Calculated properties

Task: estimate the HSE06 result for Ti2Nb2WRu3 [P4mm] (P4mm order with 33% unlike pairs) (remark: doubtful: it includes the strain energy of another functional's geometry).
Answer: energy relative to the P4mm order with 17% unlike pairs -13.04 meV/atom